Calculated properties

Tl₅Cl₃Br₂ (C2/m, no. 12), (010) slab, 6.6 Å film | DFT (LDA) | ionisation energy: 5.7 eV
CsRb₂IrO₄ (I-4m2, no. 119), F atom occupying an O lattice site (FO), 1 in 16 | DFT (LDA) | total spin magnetic moment of the cell: 7.003 μ_B | highest spin moment of any atom: 0.947 μ_B
LaInO₃ (P6₃/mmc, no. 194) | DFT (r2SCAN) | unit cell dimension a: 3.837 Å | c lattice constant: 12.32 Å
BaSr₂Mg (C2/m, no. 12) | DFT-PBEsol | density of states N(E) averaged over approximately EF ± 0.4 eV: 1.182 states/eV per atom
SrLa₅In₄ (P4/mmm, no. 123), (110) slab, 5.5 Å film | r2SCAN+D3(BJ)-ATM+SOC | WF: 3.0 eV
Ta₂WMo₂Si₃ (C2/c, no. 15), neutral antisite W on the Ta sublattice (WTa), 32-atom cell | DFT-PBEsol | density of states N(E) averaged over approximately EF ± 0.4 eV: 0.501 states/eV per atom
Sc₃TiIr₄ (P4/mmm, no. 123), (110) slab, 8.7 Å film | BLYP (remark: doubtful: it includes the strain energy of another functional's geometry) | E_surf: 1.4 J/m²
RuGaF₆ (R-3, no. 148), neutral Cu interstitial defect (Cuᵢ), 32-atom cell, from the pure elements | r2SCAN+rVV10 | formation energy E_f: 2.3 eV
alpha-Ti, substitutional Ni (NiTi), 1 in 36 | PET-OMat-S (machine-learned potential) | substitutional energy: -0.1 eV
Zr4CoPt (P4/mcc), (101) surface, 8.3 Å film | DFT (LDA) (remark: doubtful: it includes the strain energy of another functional's geometry) | E_surf: 2.2 J/m²
Rh₂CuAl₈ (C2/m, no. 12), Ge atom occupying an Al lattice site (GeAl) (13-fold site), 1 in 24 | hybrid DFT (HSE06) | density of states N(E) averaged over approximately EF ± 0.4 eV: 0.218 states/eV per atom
Ga₂SiS (I-42d, no. 122), (110) slab, 9.8 Å film | BEEF-vdW (remark: doubtful: it includes the strain energy of another functional's geometry) | E_surf: 0.7 J/m²
InCu₃Ga₄O₈ (Pmm2, no. 25), Si atom occupying a Ga lattice site (SiGa) (site 1 of 2), 1 in 8 | DFT (r2SCAN) | unit cell dimension a: 2.931 Å | unit-cell parameter b: 12.16 Å | c lattice constant: 5.052 Å | average of the 6 shortest interatomic distances from the doping site: 1.823 Å | atomic volume change ΔΩ/Ω0: -0.936 %
InGa₃As₃Sb (Pm, no. 6), neutral antisite Sb on the As sublattice (SbAs) (next to 3 Ga and 1 In), 32-atom cell | DFT (r2SCAN) | average outward movement of the atoms coordinating the defect site: 0.134 Å | max. displacement of host atoms: 0.140 Å
Sc₅Cu₅O₁₃ (P1, no. 1), Zn atom occupying a Cu lattice site (ZnCu) (site 5 of 5), 1 in 10 | r2SCAN+D3(BJ)-ATM | total spin magnetic moment of the cell: 4.995 μ_B | highest spin moment of any atom: 0.621 μ_B
LiFeW₂O₈ (C2/c, no. 15) | PBEsol+DMFT (remark: not the ground state) | largest local d moment surviving at long times in the paramagnet: 4.668 μ_B | largest unscreened (instantaneous) d-shell local moment: 4.702 μ_B